Computed values

According to hybrid DFT (HSE06), a Sn substitutional complexed with a Si self-interstitial (Sn_Si–Si_i) in diamond cubic Si (space group Fd-3m) (charge +1, spin 1/2, about Cs symmetry, nucleus: Si with 4 Si at 2.35 to 2.44 Å and 1 Sn at 2.68 Å, 2.43 Å from the atom with the most spin, mean of 2 alike) (remark: this charge is never the stable one) has a spin density integrated over the atom's Voronoi cell of 0.041 electrons, a site-projected net spin of s character (PAW sphere) of 0.004 electrons, an atomic p spin population ρp (PAW sphere) of 0.010 electrons and a Nd↑ − Nd↓ in the atom's PAW sphere of 0.002 electrons.

According to transition-state theory on HSE06-D3(BJ)//r2SCAN+rVV10, the reaction O-H* + HfI4 → O-HfI3* + HI on amorphous SiO2 with a methylated surface, used as a model of SiOCH, having 2.8 Si-CH3 and 1.4 OH per square nanometer (lateral cell area 1.45 nm², under 10 Pa of gas) (remark: not checked against measurements; one patch of a glass that a learned potential made; the slab may have a lower form) has an Arrhenius activation energy for product desorption into the gas phase at 250 °C of 0.44 eV and a base-10 logarithm of the product desorption rate constant in s⁻¹ at 250 °C of 9.7.

According to r2SCAN+rVV10, the reaction Si-OH + NH3 → Si-NH2 + H2O of one molecule with one Si-OH bond in Si36O75H6 model of amorphous SiO2 with a 1:6 OH-to-Si ratio (attack at Si in 4-fold O coordination, leaving O attached to 1 H and 1 Si with a bond angle of 125°, at one 1.61 Å bond selected for a low-energy TS) (remark: the glass is a bond-switching model; rough, as the saddle's unstable mode wasn't resolved) has a ZPE of the transition state minus that of the free gas and the empty glass of 0.14 eV.

According to PBE0-D3(BJ)//ωB97X-D3(BJ), the gas-phase dissociation n-C5H12 → CH3CH2CHCH2CH3 + H (parent molecule: pentane) (remark: not checked against measurements) has a bond dissociation energy D_0 of 3.99 eV.

At the r2SCAN+rVV10 level, the ligand transfer F* + GaCl3 → Cl* + GaFCl2, which hands Cl to a top Hf atom (originally bonded to 5 F and 3 O) on surface-fluorinated monoclinic HfO2(-111) (F coverage: 18.3 atoms/nm²) (in-plane supercell area: 1.31 nm2) (remark: other bonds change too; the starting site has a lower form; the surface is metastable, as it has a lower form) shows a transition-state Bader charge of the reacting Hf atom of 2.76 e, a transition-state Bader charge of the reacting F atom of -0.75 e, a transition-state Bader charge of the reacting Ga atom of 1.82 e and a transition-state Bader charge of the reacting Cl atom of -0.61 e.

At the r2SCAN+rVV10 level, the reaction Si-O + NH3 → Si-NH2 + H-O of one molecule with one Si-O bond in OSG (SiCOH) with two methyl groups per three Si atoms (modeled as Si27C18O45H54) (single typical site: bond length 1.61 Å, Si under attack with 4 O neighbors, departing O with 2 Si neighbors and a bond angle of 145°) (remark: this method missed its lab check on reaction energies; the glass is a bond-switching model) shows a ΔG of reaction at 25 °C, 1 bar per gas of 1.17 eV, a ΔG of reaction at 400 °C, 1 bar per gas of 1.77 eV and a ΔG of reaction at 900 °C, 1 bar per gas of 2.52 eV.

According to r2SCAN + T-matrix and Boltzmann transport, a Li-for-Zn substitution (Li_Zn) in ZnInGaO4 (space group R3m) (ordered approximant, net defect charge -1 e, 1×10²⁶ defects/m³, e-ph scattering omitted) (remark: this method missed its lab check on dopants that give free carriers; the real, disordered material conducts heat much less well) has a mean inverse phonon lifetime at 0.5 THz from the defect mass difference alone of 0.0040 ns⁻¹, a mean inverse phonon lifetime at 1 THz from the defect mass difference alone of 0.063 ns⁻¹, a mean inverse phonon lifetime at 1.5 THz from the defect mass difference alone of 0.31 ns⁻¹, a mean inverse phonon lifetime at 2 THz from the defect mass difference alone of 1.1 ns⁻¹, a mean inverse phonon lifetime at 3 THz from the defect mass difference alone of 11 ns⁻¹ and a mean inverse phonon lifetime at 4 THz from the defect mass difference alone of 26 ns⁻¹.

At the ωB97M-V/SMD//B3LYP-D4 level, the second intermediate in the aqueous cleavage of the Si-Si bond of SiHF-Si on an edge of a ten-atom cage cut from silicon and capped with H, as on a (100) face (a cluster model of silicon) by OH⁻ (3 further explicit waters, etchant at 1 mol/L, associative path; at this point: with the bond broken and a new group on the center) shows an IAO atomic charge at the Si centre of 1.29 e, an IAO charge on the leaving Si of -0.39 e and a Wiberg bond order of the new Si–O bond of 0.78.